According to r2SCAN+rVV10, barium-doped tetragonal HfO2 (space group P42/nmc) with Ba on 6.25% of its cation sites and compensating vacancies on 3.12% of its O sites (epitaxially strained to the (111) plane of the polar phase at +2% biaxial strain, in its own lowest-energy orientation, single Hf30Ba2O62 SQS) (remark: this method missed its lab check; the tetragonal cell is distorted, and is tetragonal only on average) has an energy relative to the polar o-phase (Pca2_1) film of 11.8 meV per formula unit. According to DFT (PBEsol), tetragonal (P42/nmc) Hf0.5Zr0.5O2 with Ca on 6.25% of the cation sites and compensating vacancies on 3.12% of the O sites (clamped to the polar phase's (001) plane at -2% biaxial strain, in its own lowest orientation, one quasi-random Hf15Zr15Ca2O62 cell) (remark: the same calculation in r2SCAN+rVV10 missed its lab check; the tetragonal cell is distorted, and is tetragonal only on average) has an energy relative to the polar o-phase (Pca2_1) film of -22.2 meV per formula unit. At the DFT (r2SCAN) level, antipolar orthorhombic (Pbca) ZrO2 with Mg on 6.25% of the cation sites and compensating vacancies on 3.12% of the O sites (clamped to the polar phase's (001) plane at 0% biaxial strain, in its own lowest orientation, one quasi-random Zr30Mg2O62 cell) (remark: not checked against measurements; the polar phase is strongly distorted) shows an energy relative to the polar o-phase (Pca2_1) film of -3.9 meV per formula unit. At the DFT-LDA level, tetragonal P42/nmc Hf0.5Zr0.5O2 (epitaxially strained to the (101) plane of the polar phase at +1% biaxial strain, in its own lowest-energy orientation, single Hf16Zr16O64 SQS) (remark: the same calculation in r2SCAN+rVV10 missed its lab check) shows an energy relative to the polar o-phase (Pca2_1) film of 38.1 meV per formula unit.